Computed values

| Compound | Space group | System | Functional | E(+/0) - E_VBM [eV] | E_CBM - E(+/0) [eV] |
|---|---|---|---|---|---|
| Ag2MgSiTe4 | I-42m, no. 121 | aluminum substituting for magnesium (Al_Mg) | r²SCAN+rVV10 with HSE06 band edges | 1.21 | 0.21 |